When the reaction Al-N + NH3 → Al-NH2 + H-N of one molecule with one Al-N bond in amorphous AlN (at one 1.9 Å bond picked as typical, with the attacked Al bonded to 4 N, and the leaving N to 4 Al at angles of 112°, 116° and 121° to the bond, with the molecule beside it, before it reacts) is calculated with r2SCAN+rVV10 (remark: a learned potential made the glass; other bonds change too), the leaving-group distance d(Al–N_lg) at the attacked Al is 4.22 angstrom, the Al–N_mol distance at the attacked Al is 1.84 angstrom, the distance between the N of the molecule and the transferred H is 1.05 angstrom and the distance of the transferred hydrogen atom from the leaving nitrogen atom is 1.56 angstrom.